GdTa7O19 [P-6c2] was studied in r2SCAN meta-GGA, where its density equals 8.60 g/cm³, its energy above competing phases equals -7 meV/atom and its cohesive energy equals 7.41 eV/atom. Within r²SCAN+rVV10, Hg2ZnTe3 [Cc] is found to have a lattice thermal conductivity along a at 300 K by the Boltzmann equation in r2SCAN of 0.66 W/(m K), a lattice thermal conductivity along b at 300 K by the Boltzmann equation in r2SCAN of 0.51 W/(m K), a lattice thermal conductivity along c at 300 K by the Boltzmann equation in r2SCAN of 0.64 W/(m K), a free path beyond which half of the heat is carried at 300 K by the Boltzmann equation in r2SCAN of 33.9 nm, a mean lattice thermal conductivity with one isotope of each element at 300 K by the Boltzmann equation in r2SCAN of 0.61 W/(m K) and a share of the heat-carrying phonons' scattering that is by four-phonon collisions at 300 K by the Boltzmann equation in r2SCAN of 34.1 %. Within phonons alone in PBEsol, at 300 K, with spin-orbit coupling, BiSc2O2 [I4/mmm] is found to have a phonon-limited resistivity at 300 K, with spin-orbit coupling of 33.56 μΩ cm and a mean free path of electrons at 300 K, with spin-orbit coupling of 7.5 nm. MgRh6As4 [P-6m2] was studied in r2SCAN meta-GGA, where its magnetic moment equals 0.0 μB/atom. Hg2Zn2Te3Se [C2] was studied in phonons at Γ and the response to a field (r²SCAN+rVV10), where its static permittivity, as AMSET was given it equals 16.1 and its polar phonon's effective energy equals 14 meV. Cs2Mo3O10 [C2/c] was studied in r²SCANh, where its calculated least direct gap equals 4.82 eV, its calculated band gap with spin-orbit coupling equals 4.74 eV, its density equals 4.07 g/cm³ and its energy above competing phases equals -9 meV/atom. Within r²SCAN+U with independent particles and r²SCAN+U's gap, where absorption reaches 1 per μm, CaV3O7 [Pnma] is found to have a photon energy at which absorption reaches 1 per μm of 2.46 eV. ZnSnSbP [Cc] (temperature: 300, mass of: Sn, mass: 28.1) was studied in Boltzmann equation in r²SCAN, with Sn's mass set to 28.1, where its mean lattice thermal conductivity at 300 K by the Boltzmann equation in r2SCAN, with one element's mass changed equals 12.48 W/(m K), its lattice thermal conductivity in its best direction at 300 K by the Boltzmann equation in r2SCAN, with one element's mass changed equals 13.25 W/(m K), its lattice thermal conductivity in its worst direction at 300 K by the Boltzmann equation in r2SCAN, with one element's mass changed equals 11.43 W/(m K), its ratio of the best direction's lattice thermal conductivity to the worst's at 300 K by the Boltzmann equation in r2SCAN, with one element's mass changed equals 1.16, its mean lattice thermal conductivity with one isotope of each element at 300 K by the Boltzmann equation in r2SCAN, with one element's mass changed equals 12.79 W/(m K) and its mean width of the phonons, as a share of their frequency, at 300 K by the Boltzmann equation in r2SCAN, with one element's mass changed equals 0.87 %. Within r2SCAN meta-GGA, BeB2C2 [Pmmn] is found to have a volume of 8 Å³/atom. Within PBE0, of the electrons alone, at long wavelengths, InAsO3 [R3m] is found to have a birefringence of 0.044 and a refractive index of 1.831. Ba3ZrF10 [Cmcm] was studied in r2SCAN meta-GGA, where its volume equals 16 Å³/atom. In3CrO6 [Ia-3] was studied in r²SCAN+U, where its volume equals 12 Å³/atom. a (1 1 1)-oriented Cs2TlMoF6 surface [Fm-3m] was studied in r²SCAN+U (remark: may be polar), where its surface energy equals 0.4 J/m2. ordered Mg0.5Zn0.5O [Pna21] (temperature: 300, grain: 20) was studied in r2SCAN meta-GGA, where its lattice thermal conductivity along c at 300 K by the Boltzmann equation in r2SCAN equals 27.00 W/(m K). Within r2SCAN meta-GGA, kesterite Na2ZnSnS4 is found to have an electronic permittivity by r2SCAN of 4.33. Within r2SCAN meta-GGA, SrP [P-62m] is found to have a shear modulus of 29 GPa and a Young's modulus of 73 GPa. InSn2S4 [C2/m] was studied in r²SCAN+rVV10, where its shear modulus equals 19 GPa and its Young's modulus equals 50 GPa. Nb3Mo3AlSn [Pmm2] was studied in r²SCAN+rVV10, for the best-conducting or the mean polarisation (remark: above a zero of ε1 at 0.54 eV that is too damped to count), where its energy of the lowest plasmon for the best-conducting or the mean polarisation equals 20.29 eV. Within r2SCAN meta-GGA, La4Sn2O [I4/mmm] is found to have a mean ε2 of the transitions between bands from 800 to 2500 nm of 20.2, a mean absorption of a small sphere in water from 700 to 1350 nm of 6.6 μm² per μm³ and a mean absorption of a small sphere in water from 400 to 700 nm of 17.2 μm² per μm³. chalcopyrite AgAlTe2 (temperature: 300, mass of: Ag, mass: 63.5) was studied in Boltzmann equation in r²SCAN, with Ag's mass set to 63.5, where its share of the lattice thermal conductivity that is tunnelling between modes at 300 K by the Boltzmann equation in r2SCAN, with one element's mass changed equals 3.71 %, its share of the heat-carrying phonons' scattering that is by four-phonon collisions at 300 K by the Boltzmann equation in r2SCAN, with one element's mass changed equals 27.1 %, its free path beyond which half of the heat is carried at 300 K by the Boltzmann equation in r2SCAN, with one element's mass changed equals 59.7 nm, its lattice thermal conductivity along a at 300 K by the Boltzmann equation in r2SCAN, with one element's mass changed equals 2.43 W/(m K), its lattice thermal conductivity along b at 300 K by the Boltzmann equation in r2SCAN, with one element's mass changed equals 2.43 W/(m K) and its lattice thermal conductivity along c at 300 K by the Boltzmann equation in r2SCAN, with one element's mass changed equals 2.17 W/(m K). Within r2SCAN meta-GGA, Pb4Os6O19 [I23] is found to have a largest atomic moment of 0.54 μB, a magnetisation of 0.00 T, a size of the spin polarisation at Fermi level of 0.00 % and a lead of parallel spins over the best other order of -26 meV per magnetic atom. Within r²SCAN, quasi-harmonic to first order, Li6V2O7 [P-1] is found to have a mean linear thermal expansion at 300 K by r2SCAN of 16.6 10⁻⁶/K, a mean linear thermal expansion from 300 to 1000 K by r2SCAN of 19.6 10⁻⁶/K, a mean Grüneisen parameter at 300 K by r2SCAN of 1.53 and a thermal pressure coefficient at 300 K by r2SCAN of 5.13 MPa/K. Within Meep, on r²SCAN with the gap of HSE06, wolframite InTaO4 is found to have an efficiency of a flat lens's zone at 532 nm of 31.8 %. Within r2SCAN meta-GGA, CsTbSe4 [P4/nbm] is found to have a volume of 30 Å³/atom. Within r2SCAN meta-GGA, MgAl2GeN4 [Pmn21] is found to have a bulk modulus of 187 GPa. When MgF2 (P42/mnm) is measured, the band gap is 12.0 eV. Within r2SCAN meta-GGA, pyrite-type MgF2 is found to have a calculated least direct gap of 8.03 eV. ScIn(BO3)2 [R-3] was studied in G0W0@r²SCAN, with spin-orbit coupling where it matters, at 300 K, where its density-of-states mass of the holes by G0W0 equals 4.31 mₑ. a (11-22)-oriented Ni2Ga surface [P63/mmc] (treated as non-magnetic) was studied in r2SCAN meta-GGA, where its work function equals 4.6 eV. M'-type LuTaO4 was studied in HSE06 hybrid DFT, where its calculated band gap equals 5.8 eV. Within r2SCAN meta-GGA, MgIr3 [P63/mmc] is found to have a formation energy of -0.1 eV/atom. Ti3Fe5P4 [Pm] was studied in r2SCAN meta-GGA, where its shear modulus equals 108 GPa and its Young's modulus equals 267 GPa. Sc2ZnS [R-3m] (spin-orbit: if heavy) was studied in isotropic Eliashberg theory in r²SCAN, where its superconducting temperature by isotropic Eliashberg theory in r2SCAN, with any correction for spin-orbit coupling equals 0.4 K.